Calculated properties

ωB97X-D3(BJ) run on gaseous Ga(EtCp), name: (ethylcyclopentadienyl)gallium finished: ZPVE = 3.829 eV
ωB97X-D3(BJ) run on gaseous BF3(PMe3), name: trifluoro(trimethylphosphine)boron finished: ZPVE = 3.471 eV
ωB97X-D3(BJ) run on gaseous CCl2⁻, doublet, anion of: dichloromethylene finished: ZPVE = 0.082 eV
ωB97X-D3(BJ) run on gaseous COF2⁻, doublet, anion of: carbonyl fluoride finished: ZPVE = 0.293 eV